Simulation summary

Formula, System, Theory, Remark, Result
otherwise hydrogen-covered silicon (110) face, "band of the antisymmetric Si-Cl stretch of Cl bonded to Si (one mode per cell) at the reacting site after the step SiH2Cl2(g) → SiHCl2* + H* (at two bonded surface atoms (bare Ge and bare Ge)), 1.3 nm² surface cell", GGA-PBEsol, the product may have lower forms, ⟨d⟩ of the stretching bonds 2.062 Å
β-Si3N4(0001) surface terminated with 6.0 NH2 and 6.0 NH per nm², "band of the antisymmetric Si-N stretch of N bonded to Hf and two Si (one mode per cell) at the reacting site before the step N-HfCl3* + NH3 → N-HfCl2(NH2)* + HCl (earlier: HfCl4 binds at N-H and loses Cl as HCl), 1.5 nm² surface cell", r2SCAN+rVV10, -, ⟨d⟩ of the stretching bonds 1.704 Å; Cartesian harmonic force constant k coupling the two atoms along their bond 19.1 eV/Å²; assigned motion's contribution to the vibrational band 66 %